Within PET-OMAD-S (machine-learned potential), Al4PN3 in Pm-3m, No. 221 (remark: doubtful: the cell and its end members may not have kept one structure) is found to have an alloy formation enthalpy from the Fm-3m parent compounds AlN and AlP of 563.5 meV/atom.